Calculations on Cd on Al's site in ScAl7N8 (Cm) (an ordered alloy, on the 2a site with 4 N neighbours at a mean 1.91 Å) with r²SCAN with HSE06 band edges (remark: such peaks were too low in GaN; this method missed its lab check on levels) yield an emission peak if radiative (electron capture at charge 0) of 3.68 eV. With r2SCAN, we obtain for an In atom (bonded to 6 O at 2.14 to 2.24 Å) in amorphous In-Zn oxide (In:Zn = 1:2) (defect-free, quenched sample 5) (remark: such values missed their lab check, which had only other elements; a learned potential made the glass) a quadrupole coupling C_Q of ¹¹⁵In of -138 MHz and a field-gradient asymmetry η of 0.77. Calculations on a freestanding 1.21-nm-thick (110)-oriented thin film of Rh (Fm-3m) (slab of 9 atomic layers, ordered F adlayer (9.8 atoms/nm²) on the top surface, 300 K, transport along [1-10], projected onto atomic spheres) with r2SCAN (remark: magnetic here, unlike the bulk, perhaps spuriously; functionals differ widely on its moments) yield a share of the ballistic conductance (layer 6 from the top) of 10.8 %, a share of the ballistic conductance (layer 7 from the top) of 10.4 %, a share of the ballistic conductance (layer 8 from the top) of 10.8 % and a share of the ballistic conductance (layer 9 from the top) of 11.2 %. Calculations on the ligand transfer F* + SiBr4 → Br* + SiFBr3, which hands Br to a top Zr atom (originally bonded to 6 F) on β-ZrF4(-111) (1.80 nm² cell) with transition-state theory on r²SCAN+rVV10 (remark: this method missed its lab check on barriers) yield a log10 of the rate of crossing the barrier in s⁻¹ (from the gas at 1 Torr, per free site, 150 °C) of -5.5, a log10 of the rate of crossing the barrier in s⁻¹ (from the gas at 1 Torr, per free site, 250 °C) of -4.5, a log10 of the rate of crossing the barrier in s⁻¹ (from the gas at 1 Torr, per free site, 350 °C) of -3.8, a log10 of the rate constant of crossing the barrier in s⁻¹ (from the adsorbed state, 150 °C) of 1.0, a log10 of the rate constant of crossing the barrier in s⁻¹ (from the adsorbed state, 250 °C) of 3.0 and a log10 of the rate constant of crossing the barrier in s⁻¹ (from the adsorbed state, 350 °C) of 4.3. With r2SCAN, we obtain for the nickel-containing Σ = 7 (321)[-111] symmetrical tilt boundary in face-centred cubic Cu (solute coverage of 1.05 nm⁻²) (remark: this method missed its lab check; the solute's site lies off the boundary plane) a segregation energy from its most stable site in bulk Cu (negative if bound) (most stable site) of 0.01 eV. Calculations on Fe incorporated on the Hf sublattice in HfZrO4 (Pc) (spin-polarized, total moment 6 μB at charge state 0 and 5 μB at charge state -1) with r2SCAN (remark: the same atoms are lower as another defect; the spin is unsure; the host also self-traps holes; such energies were too low in their lab check) yield a vertical photoionization energy (hole release from charge 0) of 1.23 eV. Calculations on an O atom (neighbours Ga at 1.87 Å (which has 4 O), Zn at 2.01 Å (4 O), Zn at 2.01 Å (3 O), Zn at 2.02 Å (4 O); 2.73 Å from the defect) at interstitial H (charge -1; as H on metal; nearest metals Zn at 1.6 Å, In at 2.6 Å, Zn at 2.7 Å, Ga at 3.1 Å and Zn at 3.1 Å) in In-Ga-Zn oxide (amorphous, 5:1:6 metal atomic ratio) with r2SCAN (remark: such values missed their lab check; a learned potential made the glass; usually not the lowest form at this charge; includes a lasting rearrangement of the glass) yield a quadrupole coupling C_Q of ¹⁷O of -3.20 MHz and a field-gradient asymmetry η of 0.49. Calculations on an O atom (bonded to 1 In and 3 Zn at 1.97 to 2.09 Å) in amorphous In-Zn oxide (In:Zn = 5:1) (defect-free, quenched sample 3) with HSE06 on r²SCAN geometries (remark: such values missed their lab check; a learned potential made the glass; the sign means little, as η is near 1) yield a quadrupole coupling C_Q of ¹⁷O of -2.88 MHz. Calculations on the gas-phase abstraction Ti(CH3)Cl3 + O → Ti(CH2)Cl3 + OH with r²SCAN-D4//ωB97X-D3(BJ) (remark: the same calculation in ωB97M-V missed its lab check on activation energies; a lower saddle may exist) yield an activation enthalpy at 298 K (from separated reactants, triplet path) of -18.9 kJ/mol. With harmonic transition-state theory on RPBE//rev-vdW-DF2, we obtain for SiHCl3* → SiHCl2* + Cl* on a RuSi(110) slab (CsCl type, Ru/Si-terminated) with a preadsorbed O coverage of 12.3 nm⁻² (cell cross-section 0.97 nm^2) (remark: the surface itself rearranges; the layer rearranges into a lower form than its reference; the layer has a lower arrangement that the search missed; the barrier may be too high, as the path starts above the reactants' lowest state; counts from the reactant's rearranged layer; the top may be too high, as its layer is in a higher form than the reactant's; the search may have missed a lower arrangement of the layer; may include a further rebuilding of the surface; the reactant is unbound in this method, so this means little) a log10 of the forward rate constant in s⁻¹ (200 °C) of -27.5, a log10 of the forward rate constant in s⁻¹ (300 °C) of -20.6 and a log10 of the forward rate constant in s⁻¹ (400 °C) of -15.8. Calculations on a Br atom (bonded to Si, and to Hf of the surface) of intact adsorbed SiBr4 on amorphous HfO2 surface with OH at an areal density of 6.7 nm⁻² (at a coverage of 0.84/nm²) with r²SCAN+rVV10 (remark: one small patch, and a learned potential made the glass; at best metastable, as a reacted form is lower) yield a bond length Br-Si of 2.50 Å, a bond length Br-Hf (to the surface) of 2.87 Å and a height above the adsorbate-free surface's top heavy atom of -0.5 Å. Calculations on Ca incorporated on the Ga sublattice in β-Ga2O3 (6-fold O-coordinated Ga site, mean distance 2.00 Å, total magnetic moment 1 μB for q = 0 and 0 μB for q = -1) with HISS (remark: the host also self-traps holes; such barriers missed their lab check, and real ones can be far lower) yield a Marcus capture barrier (hole capture at charge -1) of 0.00 eV. With a mean-field microkinetic model on RPBE//rev-vdW-DF2 (worse than guessing on published processes), we obtain for thermal ALD of TiSi2 on Si/Ti-terminated C54-TiSi2(131) (axes a < b < c) from Ti(CH3)2Cp2, then SiH3Cl (doses: 10 Pa for 2 s then 100 Pa for 10 s, with 5 s purges) (remark: this model missed its lab check; the model has no sink for the precursor's carbon, so any that stays limits growth; saturation is unsure, as dense layers rebuild the surface; no growth of TiSi2, with solid SiC favoured; that may be false, as this functional puts deposition too far uphill) a net Si growth per cycle (400 °C) of 0.00 atoms/nm² and a net Ti growth per cycle (400 °C) of 0.00 atoms/nm². With r2SCAN, we obtain for Ta-doped Σ3 (111)[1-10] symmetric tilt grain boundary in bcc W (most favorable segregation site, 1 solute per 0.70 nm²) a shortest Ta-W distance from the solute of 2.89 Å, a Bader charge of the Ta solute of 1.00 e and a Voronoi volume of the Ta solute of 19.4 Å³. With RPBE on r²SCAN geometries, we obtain for one impact of a neutral 50 eV Kr atom on bare Si(100), with buckled dimers (p(2×2)) (incident along the normal, aimed at a point 0.1 Å from the highest Si atom, on a line that passes 0.10 Å from Si at the top and 1.82 Å from Si 1.4 Å below the top, slab at 0 K, at the moment of the greatest force on the projectile) (remark: not checked against measurements; one trajectory, not a mean) a potential energy (relative to the slab at rest and the projectile far away) of 12.52 eV. With DD-PBE0 on HSE06 geometries, we obtain for vanadium (V, which isn't a vacancy) on Ge's site in rutile GeO2 (P42/mnm) (charge 0, spin 1/2, about D2h symmetry, nucleus: V with 6 O at 1.91 to 1.92 Å, part of the defect and with the most spin) a net spin on the atom (in its Voronoi cell) of 0.983 electrons.